First-principles data

1. tetragonal KScZr<sub>2</sub>O<sub>6</sub> in No. 121: GGA-PBEsol harmonic mean of the directional hole effective masses 1.239 m₀
2. monoclinic Ba<sub>2</sub>SrTi<sub>3</sub>O<sub>9</sub> in No. 6, +1.2% biaxial strain in the (001) plane: r2SCAN+rVV10 (remark: doubtful) harmonic mean of the directional hole effective masses 1.228 m₀